{"formula": "SiMe3(NEt2) adsorbed on amorphous SiO2 with 4.1 F per nm²", "case": "undissociated, 0.69 molecules/nm²", "xc": "ωB97M-V//r2SCAN+rVV10", "remark": "not checked against measurements; one small patch, and a learned potential made the glass; the surface is metastable, as it has a lower form", "ΔE_ads (negative means binding) [eV]": -0.72}